Computed values

- Nb3Pb4BiTe2 in No. 123: r²SCAN+rVV10 crystallographic density Dx 9.73 g/cm³, formation energy with respect to competing phases 70 meV/atom, cohesive energy 4.18 eV/atom, total DOS at the Fermi energy 0.62 per eV per atom
- CaLa(O2)2F in No. 8: DFT (r2SCAN) crystallographic density Dx 4.73 g/cm³, formation energy with respect to competing phases 103 meV/atom, cohesive energy 5.23 eV/atom
- TaZn3 in Pm-3m: revTPSS crystallographic density Dx 10.88 g/cm³, total DOS at the Fermi energy 0.30 per eV per atom
- BaSr3Zn4Sn19 in No. 160: DFT (r2SCAN) crystallographic density Dx 5.87 g/cm³, formation energy with respect to competing phases 47 meV/atom, cohesive energy 3.04 eV/atom
- Ti2Al4C5 in No. 166: DFT (r2SCAN) crystallographic density Dx 3.64 g/cm³, cohesive energy 6.04 eV/atom, total DOS at the Fermi energy 0.178 per eV per atom
- LiMoO3 in No. 9: r²SCAN+U crystallographic density Dx 4.90 g/cm³, formation energy with respect to competing phases 91 meV/atom
- OsPtP4 in No. 4: DFT (r2SCAN) crystallographic density Dx 9.06 g/cm³, formation energy with respect to competing phases 68 meV/atom, cohesive energy 5.18 eV/atom
- Be2Ni3O8 in R-3m: r²SCAN+U+rVV10 crystallographic density Dx 5.00 g/cm³, formation energy with respect to competing phases 240 meV/atom
- MgCdSb2 in P212121: r²SCAN+rVV10 crystallographic density Dx 5.53 g/cm³, formation energy with respect to competing phases 25 meV/atom, cohesive energy 2.41 eV/atom
- CaAlZr6N8 in No. 160: DFT (r2SCAN) crystallographic density Dx 6.19 g/cm³, formation energy with respect to competing phases 35 meV/atom, cohesive energy 6.72 eV/atom, total DOS at the Fermi energy 0.24 per eV per atom
- YTiOF5 in No. 107: DFT (r2SCAN) crystallographic density Dx 2.99 g/cm³, formation energy with respect to competing phases 83 meV/atom, cohesive energy 5.95 eV/atom
- Mg4FeRh5 in P4/mmm: DFT (r2SCAN) crystallographic density Dx 7.67 g/cm³, formation energy with respect to competing phases 3 meV/atom, cohesive energy 4.31 eV/atom, total DOS at the Fermi energy 0.36 per eV per atom
- Mg4FeO5 in No. 11: r²SCAN+U crystallographic density Dx 3.46 g/cm³, formation energy with respect to competing phases 67 meV/atom
- Cu9Be4AuSi4B2S20 in No. 82: DFT (r2SCAN) crystallographic density Dx 4.04 g/cm³, formation energy with respect to competing phases 45 meV/atom, cohesive energy 4.22 eV/atom
- NaCu2VS4 in No. 111: DFT (r2SCAN) crystallographic density Dx 2.77 g/cm³, formation energy with respect to competing phases 16 meV/atom, cohesive energy 4.05 eV/atom
- Na4Li3Se in No. 129: DFT (r2SCAN) crystallographic density Dx 1.36 g/cm³, formation energy with respect to competing phases 64 meV/atom, cohesive energy 1.92 eV/atom, total DOS at the Fermi energy 0.26 per eV per atom
- V2P2O7 in P21/c: r²SCAN+U crystallographic density Dx 3.75 g/cm³, formation energy with respect to competing phases 16 meV/atom
- Ni3PtAl4 in No. 123: DFT (r2SCAN) crystallographic density Dx 8.01 g/cm³, formation energy with respect to competing phases 37 meV/atom, cohesive energy 5.00 eV/atom, total DOS at the Fermi energy 0.39 per eV per atom
- PaTe5 in Cmcm: r²SCAN+rVV10 crystallographic density Dx 6.51 g/cm³, formation energy with respect to competing phases 70 meV/atom, cohesive energy 3.70 eV/atom, total DOS at the Fermi energy 0.55 per eV per atom
- BaBi3O4SeI in No. 12: DFT (r2SCAN) crystallographic density Dx 7.38 g/cm³, formation energy with respect to competing phases 82 meV/atom, cohesive energy 3.84 eV/atom
- Fe2CoNi in Fm-3m: DFT (r2SCAN) crystallographic density Dx 8.29 g/cm³, formation energy with respect to competing phases 90 meV/atom, cohesive energy 4.75 eV/atom, total DOS at the Fermi energy 1.29 per eV per atom
- CsAu3Ga4 in P4/mmm: r²SCAN+rVV10 crystallographic density Dx 8.84 g/cm³, formation energy with respect to competing phases 78 meV/atom, cohesive energy 3.26 eV/atom, total DOS at the Fermi energy 0.32 per eV per atom
- boron trisulfide in No. 44: DFT (r2SCAN) crystallographic density Dx 2.74 g/cm³, formation energy with respect to competing phases 76 meV/atom, cohesive energy 4.67 eV/atom [experiment: B2S3 (monoclinic, P21/c): density = 1.95 g/cm³ (directly measured density); B2S3 (phase not stated): cohesive energy = 4.4 eV per atom (heats of formation)]
- TiSnO4 in No. 109: DFT (r2SCAN) crystallographic density Dx 5.66 g/cm³, formation energy with respect to competing phases 49 meV/atom, cohesive energy 5.77 eV/atom